Simulation summary

formula; space group; method; result
double perovskite Ba2YSbO6; -; HSE06; computed energy gap 5.8 eV
Sc4N; C2/c; r2SCAN+rVV10; enthalpy of formation -0.8 eV per atom